{"formula": "boron-doped amorphous silica (4 B per 15 Si, Si30B8O72 supercell)", "case": "reaction B-O + H2O → B-OH + H-O of one molecule with one B-O bond, at one 1.37 Å bond between the attacked B (bonded to 3 O) and the leaving O (bonded to 1 B and 1 Si, bond angle 124°), selected for its low transition state", "xc": "PBE0-D3(BJ) on r2SCAN+rVV10 geometries", "remark": "the same calculation in r2SCAN+rVV10 missed its lab check on reaction energies; the glass is a bond-switching model", "reaction energy relative to the gas-phase molecule and the pristine glass (negative = exothermic) [eV]": -0.61}
{"formula": "monoclinic (P21/c) HfO2 with Ca on 3.12% of the cation sites and compensating vacancies on 1.56% of the O sites", "case": "stress-free, one quasi-random Hf31CaO63 cell", "xc": "r2SCAN meta-GGA", "remark": "not checked against measurements", "energy relative to the polar orthorhombic Pca2_1 phase [meV per formula unit]": -55.5}
{"formula": "clean GaN(10-10), strained by −3.0% in its plane", "case": "reaction Ga(CH3)3(g) → Ga(CH3)2* + CH3* (dissociative adsorption; Ga(CH3)2 goes to the N atom and CH3 to the Ga atom) at two bonded surface atoms (bare Ga and bare N), 1.24 nm² cell", "xc": "r2SCAN+rVV10", "Ga–N distance for the bond formed in the reaction, in the product [Å]": 1.90, "C–Ga distance for the bond formed in the reaction, in the product [Å]": 1.97}
{"formula": "binding of the H3SiO4⁻ anion to [Pb(H2O)6]²⁺ yielding [Pb(H3SiO4)(H2O)3]⁺ + 3 H2O in water", "case": "ligand, in any protonation state: silicate", "xc": "ωB97M-V/SMD//B3LYP-D4 with 12 explicit outer waters", "remark": "this method missed its lab check; the method's mean absolute error on like measurements is 1.8 log units", "log₁₀ K_bind (25 °C)": 4.3, "standard Gibbs free energy of reaction at 25 °C [kJ mol⁻¹]": -24.6}
{"formula": "a-HfO2 with an areal fluorine density of 6.7×10¹⁴ cm⁻²", "case": "reaction Hf(CH3)3* + F* → Hf vacancy + HfF(CH3)3(g) at a top Hf atom (originally bonded to 5 F and 1 O), 1.19 nm² supercell", "xc": "HSE06-D3(BJ)//r2SCAN+rVV10", "remark": "not checked against measurements; one patch of a glass that a learned potential made; the surface is metastable, as it has a lower form", "etch product desorption energy [eV]": 3.49}
{"formula": "Ir (fcc) sigma-9 (221)[1-10] symmetric tilt boundary containing F", "case": "one impurity atom per 0.89 nm²", "xc": "DFT (PBEsol)", "remark": "only its sign in r2SCAN was checked against measurements", "Rice-Wang change in work of separation per solute atom, solute left in its as-cleaved position (negative if embrittling) [eV]": -1.97}
{"formula": "isolated neutral Au–Pb atom pair", "case": "lowest-lying state found, measured from the free-atom dissociation limit", "xc": "scalar-relativistic CCSD(T)", "remark": "not checked against measurements", "potential energy of interaction with the atoms 0.45 Å apart [eV]": 8374.6, "potential energy of interaction with the atoms 0.9 Å apart [eV]": 640.8, "potential energy of interaction with the atoms 1 Å apart [eV]": 404.8, "potential energy of interaction with the atoms 1.1 Å apart [eV]": 260.6}
{"formula": "amorphous In-Zn-O with In:Zn = 1:5", "case": "O atom (bonded to 4 Zn; 2.78 Å from the defect) at an O vacancy holding one H (charge -1; as H on metal; the missing O was bonded to 1 In and 3 Zn; nearest metals Zn at 1.8 Å, Zn at 2.2 Å, In at 2.3 Å, Zn at 2.5 Å and Zn at 3.1 Å)", "xc": "HSE06 on r2SCAN geometries", "remark": "such values missed their lab check; a learned potential made the glass; it may ionize in a larger cell; metals trap two of the electrons, and in HSE06 such forms are almost never as stable as charge +1; the sign means little, as η is near 1", "¹⁷O quadrupole coupling constant (C_Q) [MHz]": 1.78}
{"formula": "2H-WS2", "case": "substitutional Si impurity at the W site, best-case growth conditions for incorporation, μ_Si = -0.17 eV and μ_W = -0.66 eV with the elemental standard states as zero", "xc": "r2SCAN+rVV10 with HSE06 band edges", "remark": "not checked against measurements", "defect formation energy at the valence band maximum (q = 0) [eV]": 3.74, "defect formation energy at the valence band maximum (q = -1) [eV]": 4.24, "defect formation energy at the valence band maximum (q = -2) [eV]": 5.11, "formation energy for E_F in the middle of the band gap [eV]": 3.45}
{"formula": "hcp Zr (30-32)[1-210] symmetric tilt boundary", "xc": "r2SCAN meta-GGA", "remark": "a lower structure may exist; may depend on the cell's size", "nearest-neighbor Zr-Zr distance (shortest) [Å]": 2.86}
{"formula": "gaseous ZrPhCl3", "case": "name: trichloro(phenyl)zirconium", "xc": "ωB97M-V//ωB97X-D3(BJ)", "C 2p character of the orbital vacated on vertical ionization [%]": 93, "rms radius of the orbital vacated by ionization without geometry relaxation [Å]": 2.0}
{"formula": "Au", "sg": "No. 225", "case": "substitutional Ti atom", "xc": "r2SCAN meta-GGA", "remark": "the same calculation in PBEsol missed its lab check", "one third of the trace of the isotropic elastic dipole tensor, Tr(P)/3 (positive if the defect expands the lattice) [eV]": -1.1}